Calculated properties

CoB (cobalt monoboride) (I41/amd), (110) surface, 4.1 Å film
functional: r2SCAN
surface energy σ: 2.25 J m-2

CuHfNS(11-20) surface (R-3m), 7.2 Å film
functional: r²SCAN+D3(BJ)-ATM
CBM depth below vacuum: 4.14 eV